When AuBF5 (P4/n) is calculated with r²SCAN, the E_form is -2.12 eV per atom. We ran r2SCAN+rVV10 on Ge2C8F7 (P1) (no spin) and found that its E_form is -1.24 eV per atom. We ran r²SCAN on the zirconium manganese platinum antimonide ZrMn2Pt3Sb3 (Imm2) and found that its E_form is -0.77 eV per atom. We ran r²SCAN on Y3RhAl5 intermetallic (P-62m) and found that its E_form is -0.71 eV per atom. When Al4Si2C5 (R-3m) is calculated with GGA-PBE, the E_form is -0.06 eV per atom. When Ac3SiBi2 (C2/m) is calculated with r²SCAN, the E_form is -1.02 eV per atom. We ran r²SCAN on LiNi2O4 (P2/m) and found that its E_form is -1.30 eV per atom. When the thallium chromium vanadium sulfide TlCr4VS8 (C2/m) is calculated with r²SCAN, the E_form is -1.03 eV per atom. We ran r2SCAN+rVV10 on AuTl3TeO5 (P-1) and found that its E_form is -0.85 eV per atom. When the magnesium chloride MgCl2 (P-31m) is calculated with r2SCANh, the E_form is -2.14 eV per atom. In the lab, MgCl2 (R-3m) shows a formation enthalpy of -642 kJ/mol (standard enthalpy, from Born-Haber cycle data). We ran GGA-PBE on the vanadium cobalt boride V2CoB6 (P6/mmm) and found that its E_form is -0.52 eV per atom. We ran r²SCAN on the titanium sulfide Ti2S3 (R-3) (no spin) and found that its E_form is -1.62 eV per atom. We ran GGA-PBE on MnAg4 intermetallic (P-3m1) and found that its E_form is 0.13 eV per atom. When Li3AsSe4 (P-43m) is calculated with r²SCAN, the E_form is -0.79 eV per atom. We ran r²SCAN on the cesium titanium fluoride CsTiF4 (P4/mmm) and found that its E_form is -3.52 eV per atom. When Sr2CrMoO6 (Fm-3m) is calculated with HSE, the E_form is -2.57 eV per atom. We ran r2SCAN+U on the sodium iron oxide Na3Fe2O5 (P-1) and found that its E_form is -1.68 eV per atom. We ran r²SCAN on LuMg3 intermetallic (Fm-3m) and found that its E_form is -0.03 eV per atom. We ran r²SCAN on infinite-layer FeSrO2 and found that its E_form is -2.24 eV per atom. When BeFeF5 (C2/c) is calculated with r2SCAN+U, the E_form is -3.00 eV per atom. When the lanthanum gadolinium oxide LaGdO3 (P21/c) is calculated with r²SCAN, the E_form is -3.67 eV per atom. When Zr2Mn3Fe intermetallic (P63/mmc) is calculated with r²SCAN, the E_form is -0.11 eV per atom. We ran GGA-PBE on the barium manganese copper antimonide BaMnCuSb2 (I-4m2) and found that its E_form is -0.40 eV per atom. When AuTl2PSe4 (P21/m) is calculated with r2SCAN+rVV10, the E_form is -0.30 eV per atom. We ran r2SCAN+rVV10 on the thallium copper zirconium sulfide Tl2Cu2ZrS4 (P42/mcm) and found that its E_form is -0.81 eV per atom. When BaMg2CdIn intermetallic (I4mm) is calculated with r²SCAN, the E_form is -0.32 eV per atom. When Ba3B2O6 (C2/c) is calculated with GGA-PBEsol, the E_form is -2.87 eV per atom. When the potassium osmium nitride K3OsN3 (Cmcm) is calculated with r2SCAN+rVV10, the E_form is -0.30 eV per atom. We ran GGA-PBE on the lanthanum magnesium boride LaMgB8 (Pmmm) and found that its E_form is -0.32 eV per atom. We ran GGA-PBEsol on Fe2BaSi2O8 (P-3) and found that its E_form is -2.28 eV per atom. We ran HSE06+D3 on Al4O5Cl2 (Immm) and found that its E_form is -2.78 eV per atom. We ran r2SCAN+U on the rubidium copper cobalt fluoride Rb2CuCoF6 (Cmmm) and found that its E_form is -2.52 eV per atom.